With AM05, we obtain for the (11-20) surface of trigonal Rh3MnSc2 in P-3m1 (8.8 Å thick film) a work function of 3.69 eV. Calculations on a Mo-for-Sc substitution in tetragonal ZrScS in P4/nmm (1 in every 8 substituted) with DFT (LDA) yield a density of states within about 0.4 eV of the Fermi level of 0.866 states/eV per atom.